Relaxed structures from a DFT study of an ordered monolayer of the phosphonic acid C10H6F17O3P (R-PO(OH)2 → RPO3* + H2, R = 1H,1H,2H,2H-perfluorodecyl) on bare Pt(111)

They can include metastable forms, forms that only their symmetry keeps from distorting, and reference structures, such as a clean host or a free molecule. Many lattices were held, and may come from another functional. Learned potentials proposed many of the starting structures, and made any amorphous part.

A slab (10 C, 17 F, 4 H, 3 O, 1 P and 16 Pt atoms), relaxed in rev-vdW-DF2 with the first 8 atoms held:
51
Lattice="-5.5512 0 0 0 -4.8075 0 0 0 42" pbc="T T F"
Pt -2.776 -3.205 1
Pt 0 -3.205 1
Pt -4.163 -0.801 1
Pt -1.388 -0.801 1
Pt -4.163 -4.006 3.266
Pt -1.388 -4.006 3.266
Pt -2.776 -1.603 3.266
Pt 0 -1.603 3.266
Pt -5.551 -0.014 5.541
Pt -4.171 -2.416 5.561
Pt -1.376 -2.418 5.56
Pt -2.775 -0.036 5.552
Pt -2.768 -3.245 7.807
Pt -5.542 -3.225 7.854
Pt -4.127 -0.846 7.869
Pt -1.409 -0.844 7.869
O -5.541 -3.364 9.927
O -4.251 -0.781 9.945
O -1.308 -0.768 9.945
P -0.001 -0.047 10.391
H -3.951 -3.321 12.231
C -0.011 -0.003 12.185
H -0.869 -4.178 12.466
H -0.206 -1.019 12.562
H -3.438 -0.168 12.658
C -4.253 -4.242 12.758
C -4.46 -3.91 14.226
F -5.381 -2.88 14.337
F -2.719 -2.319 14.354
F -2.223 -4.444 14.771
F -4.985 -0.19 14.883
C -3.162 -3.467 14.967
C -3.311 -3.221 16.511
F -4.242 -2.241 16.693
F -1.53 -1.652 16.688
F -3.763 -4.378 17.071
F -1.073 -3.785 17.114
C -1.999 -2.795 17.263
C -2.205 -2.55 18.806
F -3.069 -1.509 18.973
F -0.287 -1.15 19.006
F -2.754 -3.673 19.346
F -0.058 -3.285 19.566
C -0.899 -2.21 19.605
C -1.152 -1.834 21.113
F -1.677 -0.579 21.169
F -4.465 -1.053 21.454
F -2.034 -2.706 21.679
C -5.421 -1.832 22.005
F -4.939 -3.081 22.174
F -0.193 -1.331 23.219

A slab (10 C, 17 F, 4 H, 3 O, 1 P and 16 Pt atoms), relaxed in rev-vdW-DF2 with the first 8 atoms held:
51
Lattice="2.7756 4.8075 0 -2.7756 4.8075 0 0 0 42" pbc="T T F"
Pt 0 1.603 1
Pt -1.388 4.006 1
Pt 1.388 4.006 1
Pt 0 6.41 1
Pt 0 3.205 3.266
Pt -1.388 5.609 3.266
Pt 1.388 5.609 3.266
Pt 0 8.012 3.266
Pt -0.001 0.005 5.544
Pt 1.379 2.398 5.543
Pt -0.014 4.816 5.536
Pt 1.384 7.212 5.593
Pt 1.36 4.017 7.775
Pt -0.051 1.618 7.897
Pt -1.411 3.998 7.866
Pt -0.017 6.437 7.873
O -1.354 4.115 9.929
O -0.131 6.39 9.942
O 0.065 1.502 9.989
P -1.391 5.599 10.411
H -1.57 3.376 12.223
C -1.271 5.547 12.209
H -0.19 5.639 12.409
H -1.759 6.443 12.624
C -1.818 4.254 12.841
H -0.137 9.105 12.958
F 0.193 3.912 14.053
C -1.176 4.089 14.207
F 1.389 6.546 14.337
F -1.356 5.236 14.946
C 1.071 7.689 15.037
F -0.288 7.799 15.094
F 0.2 2.559 16.412
C -1.146 2.757 16.497
F 1.206 5.231 16.726
F -1.406 3.929 17.147
C 1.034 6.417 17.374
F -0.302 6.645 17.521
F 2.48 5.175 18.84
C 1.718 6.301 18.819
F -0.24 2.563 19.04
F -0.172 5.19 19.737
C 0.686 6.222 19.995
F -0.012 7.394 20.041
F 1.907 4.753 21.422
C 1.318 5.98 21.407
F -0.51 2.125 21.655
F -0.719 5.152 22.394
C 0.303 6.014 22.6
F -0.197 7.253 22.785
F 0.96 5.644 23.723

A slab (10 C, 17 F, 4 H, 3 O, 1 P and 16 Pt atoms), relaxed in rev-vdW-DF2 with the first 8 atoms held:
51
Lattice="-5.5512 0 0 0 -4.8075 0 0 0 42" pbc="T T F"
Pt -2.776 -3.205 1
Pt 0 -3.205 1
Pt -4.163 -0.801 1
Pt -1.388 -0.801 1
Pt -4.163 -4.006 3.266
Pt -1.388 -4.006 3.266
Pt -2.776 -1.603 3.266
Pt 0 -1.603 3.266
Pt -2.765 -0.017 5.543
Pt -0.007 -0.02 5.544
Pt -4.163 -2.453 5.56
Pt -1.388 -2.404 5.572
Pt -4.152 -0.835 7.792
Pt -5.512 -3.235 7.864
Pt -2.792 -3.241 7.867
Pt -1.376 -0.874 7.874
O -2.694 -3.336 9.93
O -0.084 -3.32 9.927
O -1.373 -0.733 9.967
P -1.383 -4.044 10.399
C -1.404 -3.948 12.201
H -5.162 -2.704 12.301
H -2.153 -3.176 12.442
H -1.774 -0.1 12.597
H -4.878 -4.408 12.729
C -0.045 -3.577 12.814
C -0.244 -3.241 14.281
F -1.133 -2.185 14.394
F -4.021 -1.687 14.405
F -3.564 -3.822 14.812
F -0.796 -4.313 14.939
C -4.483 -2.828 15.017
C -4.622 -2.582 16.561
F -5.549 -1.599 16.747
F -2.837 -1.016 16.741
F -5.076 -3.738 17.122
F -2.382 -3.152 17.152
C -3.306 -2.161 17.309
C -3.506 -1.925 18.854
F -4.372 -0.887 19.029
F -1.591 -0.521 19.055
F -4.051 -3.052 19.39
F -1.357 -2.66 19.604
C -2.2 -1.586 19.65
F -2.972 -4.77 21.224
C -2.448 -1.218 21.16
F -0.205 -0.45 21.495
F -3.33 -2.093 21.725
C -1.164 -1.223 22.049
F -0.688 -2.475 22.216
F -1.48 -0.719 23.263

A slab (10 C, 17 F, 4 H, 3 O, 1 P and 20 Pt atoms), relaxed in rev-vdW-DF2 with the first 10 atoms held:
55
Lattice="-6.939 2.4037 0 0 -4.8075 0 0 0 42" pbc="T T F"
Pt -2.776 -3.205 1
Pt 0 -3.205 1
Pt -4.163 -0.801 1
Pt -1.388 -0.801 1
Pt -5.551 1.603 1
Pt -1.388 -4.006 3.266
Pt -5.551 -1.603 3.266
Pt -2.776 -1.603 3.266
Pt 0 -1.603 3.266
Pt -4.163 0.801 3.266
Pt -4.154 -2.391 5.541
Pt -5.53 -0.014 5.528
Pt -0.019 -0.017 5.541
Pt -1.388 -2.39 5.553
Pt -2.768 0.025 5.59
Pt -2.756 -3.219 7.848
Pt -6.911 -0.783 7.805
Pt -5.544 1.622 7.798
Pt -4.196 -0.775 7.856
Pt -1.313 -0.779 7.905
O -2.785 -3.08 9.902
O -4.07 -0.852 9.917
O -1.459 -0.881 10.004
P -2.782 -1.599 10.396
H -4.554 -3.193 11.919
C -2.962 -1.708 12.184
H -5.136 -1.534 12.168
C -4.371 -2.26 12.48
H -2.17 -2.373 12.567
H -2.818 -0.709 12.626
F -6.232 0.61 13.65
F -6.877 -2.083 13.784
C -4.549 -2.556 13.953
F -3.683 1.247 14.344
C -6.007 1.798 14.302
F -4.241 -1.448 14.709
F -1.074 -2.435 15.553
F -1.722 -0.317 15.648
C -6.319 1.621 15.829
C -0.85 -1.234 16.16
F -5.459 0.691 16.331
F -6.09 -1.991 16.444
F -3.016 -2.808 17.306
C -1.145 -1.369 17.7
F -3.431 -0.671 17.728
C -2.632 -1.731 18.049
F -0.332 -2.333 18.222
F -0.858 -0.179 18.295
F -5.068 -2.929 19.158
C -2.865 -2.076 19.563
F -2.34 -3.305 19.823
C -4.37 -2.118 19.985
F -4.924 -0.888 19.967
F -2.24 -1.16 20.358
F -4.452 -2.607 21.243

A slab (10 C, 17 F, 4 H, 3 O, 1 P and 20 Pt atoms), relaxed in rev-vdW-DF2 with the first 10 atoms held:
55
Lattice="-6.939 2.4037 0 0 -4.8075 0 0 0 42" pbc="T T F"
Pt -2.776 -3.205 1
Pt 0 -3.205 1
Pt -4.163 -0.801 1
Pt -1.388 -0.801 1
Pt -5.551 1.603 1
Pt -1.388 -4.006 3.266
Pt -5.551 -1.603 3.266
Pt -2.776 -1.603 3.266
Pt 0 -1.603 3.266
Pt -4.163 0.801 3.266
Pt -6.934 -2.391 5.541
Pt -1.372 -2.42 5.526
Pt -2.799 -0.016 5.538
Pt -4.169 -2.387 5.553
Pt -5.548 0.028 5.586
Pt -2.761 -3.19 7.804
Pt -1.395 -0.786 7.795
Pt -5.545 1.586 7.847
Pt -0.045 -3.184 7.851
Pt -4.106 -0.783 7.903
O -6.856 -0.845 9.911
O -5.573 1.731 9.902
O -4.245 -0.877 10.005
P -5.57 -1.594 10.393
H -0.412 -0.788 11.925
H -0.996 -3.929 12.121
C -5.763 -1.702 12.18
C -0.238 -4.648 12.464
H -4.976 -2.37 12.57
H -5.617 -0.704 12.624
F -2.13 -1.735 13.668
F -2.764 0.385 13.74
C -0.439 -0.092 13.942
C -1.902 -0.532 14.288
F -6.518 1.322 14.377
F -0.142 -3.766 14.663
F -3.903 -2.332 15.611
F -4.565 -0.217 15.609
C -2.22 -0.66 15.818
C -3.688 -1.104 16.165
F -1.36 -1.569 16.36
F -1.993 0.557 16.39
F -5.888 -2.583 17.346
C -3.986 -1.173 17.708
F -6.255 -0.437 17.752
C -5.475 -1.508 18.075
F -3.181 -2.12 18.272
F -3.691 0.039 18.254
F -1.012 -0.142 19.232
C -5.691 -1.837 19.597
F -5.229 1.715 19.848
C -0.249 -4.195 20.054
F -0.726 -2.933 20.063
F -4.994 -0.957 20.372
F -0.335 0.112 21.307

A slab (10 C, 17 F, 4 H, 3 O, 1 P and 20 Pt atoms), relaxed in rev-vdW-DF2 with the first 10 atoms held:
55
Lattice="-6.939 2.4037 0 0 -4.8075 0 0 0 42" pbc="T T F"
Pt -2.776 -3.205 1
Pt 0 -3.205 1
Pt -4.163 -0.801 1
Pt -1.388 -0.801 1
Pt -5.551 1.603 1
Pt -1.388 -4.006 3.266
Pt -5.551 -1.603 3.266
Pt -2.776 -1.603 3.266
Pt 0 -1.603 3.266
Pt -4.163 0.801 3.266
Pt -0.017 -4.795 5.542
Pt -4.151 -2.42 5.541
Pt -5.579 -0.016 5.527
Pt -1.403 -2.376 5.587
Pt -2.781 0.016 5.552
Pt -4.21 -0.782 7.805
Pt -5.578 1.619 7.797
Pt -2.872 -3.181 7.903
Pt -6.931 -0.782 7.856
Pt -1.427 -0.818 7.851
O -0.115 -3.25 9.92
O -1.396 -0.674 9.907
O -2.727 -3.284 9.999
P -1.404 -3.999 10.396
H -6.361 1.935 11.852
C -1.248 -4.106 12.188
H -6.078 -1.205 12.389
C -6.732 -2.079 12.523
H -1.966 -0.062 12.532
H -1.529 -3.143 12.641
F -4.54 1.094 13.549
C -6.596 2.216 13.941
F -4.471 -1.575 14.127
F -0.295 -1.412 14.059
C -5.104 -2.764 14.37
F -0.26 -4.144 14.838
F -3.015 0.161 15.611
F -2.561 -2.482 15.724
C -4.856 1.646 15.866
F -5.604 0.54 16.143
C -3.353 -3.475 16.22
F -5.281 -2.134 16.656
F -0.751 -3.122 17.615
F -1.352 -0.45 17.566
C -3.082 -3.614 17.764
C -1.614 -4.043 18.131
F -3.953 0.269 18.262
F -3.325 -2.413 18.362
F -6.496 1.432 19.494
F -5.92 -1.265 19.64
C -1.339 -4.161 19.67
C -6.818 -2.186 20.045
F -2.19 -0.273 20.208
F -1.563 -2.956 20.27
F -6.746 -2.3 21.392

A slab (10 C, 17 F, 4 H, 3 O, 1 P and 24 Pt atoms), relaxed in rev-vdW-DF2 with the first 12 atoms held:
59
Lattice="-8.3268 0 0 0 -4.8075 0 0 0 42" pbc="T T F"
Pt -5.551 -3.205 1
Pt -2.776 -3.205 1
Pt 0 -3.205 1
Pt -6.939 -0.801 1
Pt -4.163 -0.801 1
Pt -1.388 -0.801 1
Pt -6.939 -4.006 3.266
Pt -4.163 -4.006 3.266
Pt -1.388 -4.006 3.266
Pt -5.551 -1.603 3.266
Pt -2.776 -1.603 3.266
Pt 0 -1.603 3.266
Pt -6.925 -2.419 5.549
Pt -1.4 -2.423 5.534
Pt -8.324 -0.014 5.509
Pt -5.543 -4.805 5.583
Pt -4.169 -2.405 5.555
Pt -2.787 -0.003 5.563
Pt -2.724 -3.222 7.846
Pt -0.004 -3.22 7.834
Pt -6.982 -0.811 7.829
Pt -4.172 -0.784 7.839
Pt -1.351 -0.817 7.81
Pt -5.618 -3.215 7.908
O -2.859 -3.168 9.9
O -4.131 -0.931 9.891
O -5.463 -3.129 10.012
P -4.138 -2.411 10.391
H -2.296 -0.846 11.745
H -1.74 -2.503 12.047
C -3.898 -2.272 12.175
C -2.464 -1.741 12.368
H -4.659 -1.58 12.571
H -4.037 -3.254 12.654
F -0.493 -4.59 13.218
F -8.193 -1.901 13.395
C -2.155 -1.363 13.799
C -0.654 -0.929 13.956
F -2.949 -0.301 14.199
F -6.709 -4.02 14.742
F -2.423 -2.401 14.656
F -6.193 -1.341 15.072
C -0.145 -0.681 15.416
C -6.947 -0.298 15.534
F -0.892 -4.486 15.959
F -0.348 -1.82 16.134
F -4.545 -3.594 16.252
F -4.277 -0.901 16.863
C -6.479 -4.771 17.003
C -4.929 -4.546 17.151
F -7.117 -3.636 17.407
F -6.848 -0.983 17.827
F -2.414 -3.077 17.859
C -4.475 -4.087 18.583
F -2.3 -0.319 18.65
C -2.926 -3.935 18.765
F -5.03 -2.876 18.866
F -4.905 -0.185 19.508
F -2.694 -3.447 20.005

A slab (10 C, 17 F, 4 H, 3 O, 1 P and 24 Pt atoms), relaxed in rev-vdW-DF2 with the first 12 atoms held:
59
Lattice="-1.3878 7.2112 0 -5.5512 0 0 0 0 42" pbc="T T F"
Pt -5.551 1.603 1
Pt -2.776 1.603 1
Pt -4.163 4.006 1
Pt -1.388 4.006 1
Pt -5.551 6.41 1
Pt -2.776 6.41 1
Pt -4.163 0.801 3.266
Pt -1.388 0.801 3.266
Pt -5.551 3.205 3.266
Pt -2.776 3.205 3.266
Pt -4.163 5.609 3.266
Pt -1.388 5.609 3.266
Pt -1.395 2.376 5.544
Pt -5.547 4.768 5.511
Pt -4.165 2.355 5.566
Pt -2.78 4.803 5.557
Pt -4.159 7.182 5.567
Pt -1.395 7.18 5.563
Pt -1.381 3.947 7.824
Pt -4.18 3.954 7.844
Pt -5.552 6.31 7.807
Pt -5.531 1.558 7.852
Pt -2.797 1.56 7.863
Pt -2.776 6.275 7.918
O -5.651 1.488 9.907
O -2.685 1.488 9.93
O -2.777 6.46 10.028
P -1.39 0.757 10.408
H -0.943 3.089 11.706
C -1.333 0.986 12.193
H -0.365 0.582 12.529
C -1.454 2.497 12.484
H -2.509 2.805 12.497
H -2.134 0.406 12.677
F -5.578 5.047 13.256
F -5.023 2.512 13.793
C -0.812 2.865 13.802
F -2.16 4.829 13.848
C -0.885 4.395 14.111
F -1.403 2.187 14.85
F -6.633 7.041 15.004
F -4.5 6.569 15.421
C -6.083 4.786 15.582
C -5.79 6.312 15.796
F -4.974 4.098 15.972
F -1.585 4.424 16.374
F -4.019 1.737 16.51
C -5.995 6.763 17.284
F -1.785 6.831 17.514
C -3.962 0.946 17.618
F -2.654 0.751 17.945
F -5.449 5.825 18.111
F -5.812 2.264 18.344
F -3.281 3.636 18.506
C -4.663 1.694 18.802
C -3.799 2.823 19.455
F -4.969 0.794 19.784
F -2.793 2.301 20.187
F -4.589 3.556 20.272

A slab (10 C, 17 F, 4 H, 3 O, 1 P and 24 Pt atoms), relaxed in rev-vdW-DF2 with the first 12 atoms held:
59
Lattice="-1.3878 7.2112 0 -5.5512 0 0 0 0 42" pbc="T T F"
Pt -5.551 1.603 1
Pt -2.776 1.603 1
Pt -4.163 4.006 1
Pt -1.388 4.006 1
Pt -5.551 6.41 1
Pt -2.776 6.41 1
Pt -4.163 0.801 3.266
Pt -1.388 0.801 3.266
Pt -5.551 3.205 3.266
Pt -2.776 3.205 3.266
Pt -4.163 5.609 3.266
Pt -1.388 5.609 3.266
Pt -5.555 4.775 5.534
Pt -2.758 4.773 5.532
Pt -4.156 7.19 5.542
Pt -4.157 2.361 5.571
Pt -1.381 2.381 5.559
Pt -6.935 7.197 5.56
Pt -4.156 3.975 7.806
Pt -5.53 6.325 7.841
Pt -2.777 6.33 7.829
Pt -5.519 1.504 7.867
Pt -2.783 1.515 7.855
Pt -1.38 3.989 7.896
O -5.632 1.614 9.936
O -2.666 1.599 9.912
O -1.388 3.847 10.009
P -1.38 2.342 10.406
H -1.854 0.034 11.766
C -1.437 2.142 12.195
H -0.254 0.326 12.485
C -1.309 0.638 12.511
H -2.406 2.548 12.527
H -0.637 2.733 12.667
F -4.103 5.324 13.392
C -1.892 0.296 13.864
F -3.229 0.655 13.911
F -1.942 5.534 13.868
C -3.198 5.981 14.192
F -1.249 0.986 14.873
F -3.019 3.338 15.083
F -5.11 3.867 15.623
C -3.476 5.609 15.685
C -3.795 4.09 15.921
F -4.544 6.327 16.132
F -2.372 5.949 16.415
F -4.241 1.469 16.664
C -3.514 3.632 17.394
F -2.164 3.519 17.541
C -4.186 2.261 17.772
F -5.458 2.508 18.193
F -3.975 4.589 18.251
F -2.32 0.904 18.384
F -6.234 6.764 18.643
C -3.437 1.482 18.905
C -4.286 0.352 19.58
F -3.073 2.362 19.887
F -5.26 0.871 20.355
F -4.859 6.815 20.359
